According to r2SCAN ΔSCF, the nearest metal to an H on metal at an O vacancy holding one H (charge -1; with two electrons trapped on metals) in amorphous InGaZnO4 (remark: not checked against measurements; a learned potential made the glass; most sites may ionize in a larger cell; some sites include a lasting rearrangement of the glass; most sites are probably less stable than at charge +1) has a 1σ scatter in ΔE_B(Ga 2p) over 18 sites where the atom is Ga of 0.20 eV and a 1σ scatter in ΔE_B(In 3d) over 13 sites where the atom is In of 0.24 eV.